(100)-oriented silicon (2×1 surface, 1 NH2 + 1 H on each dimer, all NH2 on one side of the dimer row), etch step (*Si)2(*SiH)Si(NH2) + HF(g) + HF(g) → (*Si)2(*SiH)SiF + HF(g) + NH3(g) (HF replacing NH2, with a second HF as the proton's relay), 1.18 nm² slab model
functional: HSE06-D3(BJ)//r2SCAN+rVV10 with a CCSD(T) cluster correction
remark: r2SCAN+rVV10 missed its lab check on barriers; a higher saddle may lie on the way; the saddle covers only a later part of the step
activation barrier (from the adsorbed state): 0.38 eV
transition-state energy (relative to the separated reactants): -1.05 eV
overall barrier (largest rise from any state to a later one, desorption included): 0.65 eV

amorphous TeO2, reaction Te-O + HF → Te-F + H-O of one molecule with one Te-O bond, at one 2.22 Å bond picked for a low transition state, with the attacked Te bonded to 4 O, and the leaving O to 2 Te at an angle of 132° to the bond
functional: r2SCAN+rVV10
remark: this method missed its lab check on reaction energies; a learned potential made the glass; other bonds change too; the molecule splits at another bond first
free energy of reaction (each gas at 1 bar, 25 °C): 0.07 eV
free energy of reaction (each gas at 1 bar, 400 °C): 0.63 eV
free energy of reaction (each gas at 1 bar, 900 °C): 1.36 eV

GaN, Li_Ga–P_N complex, charge -1, spin 1/2, about C3v symmetry, nucleus: Ga with 4 N at 1.90 to 1.97 Å and 1 Li at 2.69 Å, 4.7 Å from the atom with the most spin, mean of 3 alike
functional: PBEsol on HSE06 geometries
remark: the isotropic part lacks core polarization
isotropic ⁶⁹Ga hyperfine coupling a: 3.18 MHz
axial ⁶⁹Ga hyperfine coupling b (A∥ = a + 2b): 3.97 MHz

Pd diffusion within the Σ5 symmetric tilt grain boundary with (210) boundary plane and [001] tilt axis in fcc Ir
functional: GGA-PBEsol
remark: the same calculation in r2SCAN missed its lab check
activation energy including any defect formation (along [001]): 3.43 eV
activation energy including any defect formation (along [1-20]): 3.44 eV
activation energy in the easiest direction minus the bulk's: -1.12 eV
activation energy in the easiest direction minus the bulk's, plus the segregation energy: -1.64 eV

the reaction Zr(CH3)Cp2* → ZrCp2* + CH3* on Si-terminated ZrSi2(021) (axes c < a < b)
functional: rev-vdW-DF2
remark: this method missed its lab check
activation barrier from the adsorbed reactant: 0.59 eV

SrTiO3/SrHfO3 superlattice (perovskite structure, (001) orientation), 3/1 cation-layer stacking, stress-free Pc structure
functional: GGA-PBEsol
remark: not checked against measurements; its symmetry isn't settled
lowest zone-center optical phonon (80-atom cell, no LO-TO splitting): 26 cm-1
highest zone-center optical phonon (80-atom cell, no LO-TO splitting): 846 cm-1

4H-SiC, P_C–Si_C complex, 4H structure, net charge +1, Cs-symmetric geometry
functional: HSE06 at r2SCAN's lattice
mean distance from Si to 4 Si neighbours (for the defect's Si): 2.147 Å

perovskite SrZrO3 with 1 In for Zr and 1 interstitial H in 8 formula units, lowest arrangement found, stress-free, space group P1, pseudocubic axes a ≤ b ≤ c
functional: DFT-LDA
remark: the same calculation in r2SCAN+rVV10 missed its lab check
soft-mode frequency along a: 216 cm-1
soft-mode frequency along b: 218 cm-1
soft-mode frequency along c: 119 cm-1
soft-mode share of the ionic permittivity along a: 0.21
soft-mode share of the ionic permittivity along b: 0.16
soft-mode share of the ionic permittivity along c: 0.14

Ga vacancy plus 3 H near the interface of Al2O3 on GaN(0001), depth 0.8 Å in the GaN, Ga-polar (0001) face against Al2O3, interface 1
functional: TASK
remark: one site in one model; one charge is only metastable; includes a wider rearrangement of the stack; the same calculation in HSE06 missed its lab check
transition level above valence band of GaN (+2/+1): -1.81 eV

SiH2Cl2* → SiH2Cl* + Cl* step on CsCl-type RuSi(110) with Ru/Si termination and a CO precoverage of 6.2 nm⁻², lateral cell area: 0.97 nm²
functional: harmonic transition-state theory on rev-vdW-DF2
remark: this method missed its lab check on clean surfaces' barriers
log10 of the forward rate constant in s⁻¹ (200 °C): 2.4
log10 of the forward rate constant in s⁻¹ (300 °C): 4.2
log10 of the forward rate constant in s⁻¹ (400 °C): 5.4
log10 of the reaction probability per collision from the gas (300 °C, if the layer doesn't block it): -3.2

monoclinic InGaZnO4 (P2/m), Al_Ga–F_i complex, no cation disorder, net spin moment per supercell 2 μB in charge state +1 and 1 μB in charge state 0
functional: HSE
remark: the same atoms are lower as another defect; from an extrapolated curve; such values missed their lab check
relaxation energy (charge +1, from the geometry of charge 0): 1.18 eV
Huang Rhys factor (charge +1, from the geometry of charge 0): 43

monoclinic ZrO2 (P21/c), C on O's site next to Cl on O's site, charge -2, spin 1/2, on the O site with 4 Zr at a mean 2.21 Å and the O site with 3 Zr at a mean 2.09 Å, about C1 symmetry, nucleus: Zr with 7 O at 2.06 to 2.28 Å, 3.11 Å from the atom with the most spin
functional: DD-PBE0 on HSE06 geometries
net spin on the atom (in its Voronoi cell): 0.182 electrons